At the r2SCAN+rVV10 level, monoclinic (P21/c) Hf0.75Zr0.25O2 with Si on 3.12% of the cation sites (stress-free, one quasi-random Hf23Zr8SiO64 cell) shows a mean Bader charge on Si atoms of 3.28 e, a mean Bader charge on Hf atoms of 2.72 e, a mean Bader charge on Zr atoms of 2.68 e and a mean Bader charge on O atoms of -1.36 e.